First-principles data

| Compound | System | Theory | Remark | Result |
|---|---|---|---|---|
| amorphous Ga2O3 | Ga atom (bonded to 5 O at 1.90 to 2.02 Å), defect-free, quenched sample 6 | LAK on r2SCAN geometries | such values missed their lab check; a learned potential made the glass; the sign means little, as η is near 1 | ⁷¹Ga QCC (C_Q) -18.6 MHz |
| a-In-Ga-O (cation ratio In:Ga = 1:5) | Ga atom (bonded to 4 O; 3.70 Å from the defect) at interstitial H (charge -1; as H on metal; nearest metals Ga at 1.6 Å, In at 2.1 Å, Ga at 3.0 Å, Ga at 3.0 Å and Ga at 3.3 Å) | LAK on r2SCAN geometries | such values missed their lab check; a learned potential made the glass; usually not the lowest form at this charge | ⁷¹Ga QCC (C_Q) 29.3 MHz |
| amorphous mixed oxide of indium, gallium and zinc in the atomic proportions 5:1:6 | Ga atom (bonded to 4 O at 1.83 to 1.90 Å), no defects, quench #5 | r2SCAN with semicore states | such values missed their lab check; a learned potential made the glass | ⁷¹Ga QCC (C_Q) -11.1 MHz |
| amorphous In-Ga-Zn oxide (In:Ga:Zn = 3:1:1) | Ga atom (bonded to 4 O; to 6 O without the defect; 2.65 Å from the defect) at interstitial H (charge -1; as a hydroxyl; nearest metals Ga at 2.5 Å, In at 2.6 Å, In at 2.6 Å, Ga at 2.6 Å and In at 3.1 Å) | r²SCAN | such values missed their lab check; a learned potential made the glass; metals trap two of the electrons, and in HSE06 such forms are almost never as stable as charge +1 | ⁷¹Ga QCC (C_Q) -8.3 MHz; quadrupolar asymmetry parameter η$_{Q}$ 0.29 |
| amorphous mixed oxide of indium, gallium and zinc in the atomic proportions 3:2:1 | Ga atom (bonded to 4 O; 3.72 Å from the defect) at interstitial H (charge +1; as a hydroxyl; nearest metals In at 2.3 Å, In at 2.5 Å, In at 2.6 Å, Zn at 2.7 Å and In at 2.8 Å) | r²SCAN | such values missed their lab check; a learned potential made the glass | ⁷¹Ga QCC (C_Q) 15.5 MHz; quadrupolar asymmetry parameter η$_{Q}$ 0.57 |
| amorphous mixed oxide of indium, gallium and zinc in the atomic proportions 1:4:1 | Ga atom (bonded to 4 O at 1.83 to 1.94 Å), no defects, quench #8 | LAK on r2SCAN geometries | such values missed their lab check; a learned potential made the glass | ⁷¹Ga QCC (C_Q) 12.9 MHz |
| a-Ga-Zn-O (cation ratio Ga:Zn = 5:1) | Ga atom (bonded to 4 O; 2.77 Å from the defect) at interstitial H (charge -1; as H on metal; nearest metals Ga at 1.7 Å, Ga at 1.8 Å, Ga at 2.8 Å, Ga at 3.0 Å and Ga at 3.6 Å) | HSE06 on r2SCAN geometries | such values missed their lab check; a learned potential made the glass; usually not the lowest form at this charge; includes a lasting rearrangement of the glass | ⁷¹Ga QCC (C_Q) 22.8 MHz |
| a-In-Ga-O (cation ratio In:Ga = 1:2) | Ga atom (bonded to 6 O; 2.52 Å from the defect) at interstitial H (charge +1; as a hydroxyl; nearest metals Ga at 2.4 Å, Ga at 2.5 Å, In at 3.0 Å, Ga at 3.2 Å and Ga at 3.3 Å) | HSE06 on r2SCAN geometries | such values missed their lab check; a learned potential made the glass; includes a lasting rearrangement of the glass | ⁷¹Ga QCC (C_Q) 12.4 MHz |
| amorphous In-Ga oxide (In:Ga = 2:1) | Ga atom (bonded to 5 O at 1.89 to 2.00 Å), defect-free, quenched sample 3 | r2SCAN with semicore states | such values missed their lab check; a learned potential made the glass | ⁷¹Ga QCC (C_Q) 16.5 MHz |
| amorphous Ga-Zn oxide (Ga:Zn = 1:1) | Ga atom (bonded to 4 O at 1.84 to 1.90 Å), defect-free, quenched sample 6 | LAK on r2SCAN geometries | such values missed their lab check; a learned potential made the glass | ⁷¹Ga QCC (C_Q) -14.7 MHz |
| a-Ga-Zn-O (cation ratio Ga:Zn = 1:2) | Ga atom (bonded to 4 O; to 5 O without the defect; 2.50 Å from the defect) at an O vacancy holding one H (charge +1; as H on metal; the missing O was bonded to 3 Ga; nearest metals Ga at 1.8 Å, Ga at 1.9 Å, Ga at 2.5 Å, Zn at 3.4 Å and Zn at 3.6 Å) | LAK on r2SCAN geometries | such values missed their lab check; a learned potential made the glass; includes a lasting rearrangement of the glass; the sign means little, as η is near 1 | ⁷¹Ga QCC (C_Q) -20.0 MHz |
| amorphous mixed oxide of indium, gallium and zinc in the atomic proportions 2:1:3 | Ga atom (bonded to 4 O; 3.30 Å from the defect) at interstitial H (charge -1; as a hydroxyl; nearest metals In at 2.5 Å, In at 2.5 Å, Zn at 2.9 Å, In at 2.9 Å and Zn at 3.0 Å) | r²SCAN | such values missed their lab check; a learned potential made the glass; metals trap two of the electrons, and in HSE06 such forms are almost never as stable as charge +1; includes a lasting rearrangement of the glass; the sign means little, as η is near 1 | ⁷¹Ga QCC (C_Q) -12.8 MHz; quadrupolar asymmetry parameter η$_{Q}$ 0.92 |
| amorphous In-Ga-Zn oxide (In:Ga:Zn = 1:2:1) | Ga atom (bonded to 4 O at 1.82 to 1.85 Å) (the lower in coupling of 2 such), defect-free, quenched sample 6 | r2SCAN with semicore states | such values missed their lab check; a learned potential made the glass | ⁷¹Ga QCC (C_Q) 12.1 MHz |
| amorphous In-Ga-Zn oxide (In:Ga:Zn = 2:3:1) | Ga atom (bonded to 4 O; 2.76 Å from the defect) at an O vacancy (charge +2; the missing O was bonded to 1 In and 2 Ga; nearest metals Ga at 2.2 Å, In at 2.2 Å, Ga at 2.8 Å, Zn at 3.0 Å and In at 3.1 Å) | HSE06 on r2SCAN geometries | such values missed their lab check; a learned potential made the glass | ⁷¹Ga QCC (C_Q) 28.2 MHz |
| a-Ga-Zn-O (cation ratio Ga:Zn = 1:5) | Ga atom (bonded to 4 O; 3.62 Å from the defect) at an O vacancy holding one H (charge +1; as H on metal; the missing O was bonded to 2 Ga and 1 Zn; nearest metals Ga at 1.9 Å, Ga at 2.0 Å, Zn at 2.6 Å, Zn at 3.0 Å and Zn at 3.4 Å) | r²SCAN | such values missed their lab check; a learned potential made the glass | ⁷¹Ga QCC (C_Q) -15.8 MHz; quadrupolar asymmetry parameter η$_{Q}$ 0.42 |
| amorphous mixed oxide of indium, gallium and zinc in the atomic proportions 1:3:2 | Ga atom (bonded to 6 O; to 5 O without the defect; 3.99 Å from the defect) at an O vacancy (charge 0; the missing O was bonded to 1 In and 2 Zn; nearest metals Zn at 1.8 Å, In at 1.8 Å, Zn at 1.8 Å, In at 3.4 Å and In at 3.4 Å) | LAK on r2SCAN geometries | such values missed their lab check; a learned potential made the glass | ⁷¹Ga QCC (C_Q) -21.4 MHz |
| a-Ga-Zn-O (cation ratio Ga:Zn = 2:1) | Ga atom (bonded to 4 O; 2.99 Å from the defect) at interstitial H (charge -1; as a hydroxyl; nearest metals Ga at 2.5 Å, Zn at 2.5 Å, Zn at 2.5 Å, Ga at 3.0 Å and Ga at 3.0 Å) | HSE06 on r2SCAN geometries | such values missed their lab check; a learned potential made the glass; metals trap two of the electrons; includes a lasting rearrangement of the glass | ⁷¹Ga QCC (C_Q) -17.1 MHz |
| reduced-density amorphous InGaZnO$_{4}$ (ρ = 5.24 g cm⁻³) | Ga atom (with a share of the trapped electrons; neighbours O at 1.86, 1.93 and 1.93 Å; nearest metal Ga at 2.55 Å; 1.32 Å from the defect) at an O vacancy (charge 0; the missing O was bonded to 2 Ga and 1 Zn; nearest metals Ga at 1.3 Å, Ga at 1.5 Å, Zn at 3.1 Å, Ga at 3.9 Å and In at 3.9 Å) | HSE06 on r2SCAN geometries | such values missed their lab check; a learned potential made the glass | ⁷¹Ga QCC (C_Q) -15.1 MHz; quadrupolar asymmetry parameter η$_{Q}$ 0.57 |
| amorphous mixed oxide of indium, gallium and zinc in the atomic proportions 2:1:1 | Ga atom (bonded to 5 O; 3.46 Å from the defect) at an O vacancy (charge +2; the missing O was bonded to 2 In and 1 Ga; nearest metals In at 2.0 Å, In at 2.3 Å, Ga at 2.5 Å, In at 3.1 Å and In at 3.4 Å) | HSE06 on r2SCAN geometries | such values missed their lab check; a learned potential made the glass; includes a lasting rearrangement of the glass | ⁷¹Ga QCC (C_Q) -23.1 MHz |
| amorphous In-Ga-Zn oxide (In:Ga:Zn = 1:1:2) | Ga atom (bonded to 4 O; 3.93 Å from the defect) at interstitial H (charge -1; as H on metal; nearest metals Ga at 1.6 Å, In at 2.2 Å, Zn at 2.6 Å, Zn at 2.7 Å and Ga at 3.6 Å) | r²SCAN | such values missed their lab check; a learned potential made the glass; usually not the lowest form at this charge; includes a lasting rearrangement of the glass; the sign means little, as η is near 1 | ⁷¹Ga QCC (C_Q) 8.0 MHz; quadrupolar asymmetry parameter η$_{Q}$ 0.99 |
| a-In-Ga-O (cation ratio In:Ga = 1:1) | Ga atom (bonded to 4 O; 2.84 Å from the defect) at interstitial H (charge +1; as a hydroxyl; nearest metals Ga at 2.3 Å, Ga at 2.4 Å, Ga at 2.7 Å, Ga at 2.8 Å and In at 2.9 Å) | LAK on r2SCAN geometries | such values missed their lab check; a learned potential made the glass | ⁷¹Ga QCC (C_Q) 21.5 MHz |